Simulation summary

At the HSE12 level, GeSiC in Imm2 (+3% uniaxial strain along [100]) shows a ΔE vs. the undeformed cell of 10.99 meV/atom and a longitudinal stress in uniaxial tension (+) or compression (−) of 8.137 GPa.